[SevenNet-0 (machine-learned potential)] IrO4Ta (space group Pmn2_1): arithmetic mean of the Voigt and Reuss shear moduli = 53.19 GPa, Young's modulus (Voigt–Reuss–Hill average) = 146.9 GPa, isotropic Poisson ratio (VRH) = 0.381, vL (polycrystal) = 5.173 km/s, polycrystalline shear wave velocity = 2.267 km/s, Debye temperature from elastic constants = 335.8 K
[GFN1-xTB (tight binding)] ordered Ge0.8125Si0.1875 (space group Cm): theoretical energy gap = 0.23 eV
[PBE+D3(BJ)] BeSeTeZn (space group Pmm2), +1.2% (100) biaxial strain (remark: without LO-TO splitting): highest Γ-point phonon frequency = 414 cm⁻¹
[WC] ordered PtS0.5Te0.5, 2D form, +1% uniaxial strain along the shortest lattice vector, other dimensions fixed: DOS near EF (about ±0.2 eV) = 0.562 states/eV per atom